alpha-quartz silica (0001) surface, 5.5 Å thick by GGA-PBEsol → surface energy per unit area 2.39 J/m^2 [measured: SiO2 (quartz, P3121): mean surface energy 0.78 J/m² (powder)]
GeSc2SeTe3 (Imm2), (010) surface, 14.5 Å film by PET-OMAD-S (machine-learned potential) → surface energy per unit area 0.33 J/m^2
cobalt aluminide (10-10) surface (R-3m, #166), 4.6 Å thick by GGA-PBE (remark: doubtful: it includes the strain energy of another functional's geometry) → surface energy per unit area 1.73 J/m^2
LiZnP (F-43m), (110) surface, 6.1 Å film by PBE+D3(BJ) (remark: doubtful: it includes the strain energy of another functional's geometry) → surface energy per unit area 0.96 J/m^2
HgSr (110) surface (Pm-3m, #221), 5.7 Å thick by PET-OMAD-S (machine-learned potential) → surface energy per unit area 0.44 J/m^2
InLiO (P4/mmm), (110) surface, 10.4 Å film by GGA-PBE → surface energy per unit area 0.45 J/m^2
Ti2HfC3 (10-10) surface (P-3m1, #164), 10.9 Å thick by revPBE (remark: doubtful: it includes the strain energy of another functional's geometry) → surface energy per unit area 3.93 J/m^2
ZnHf4Si (100) surface (I422, #97), 6.6 Å thick by GGA-PBE → surface energy per unit area 2.20 J/m^2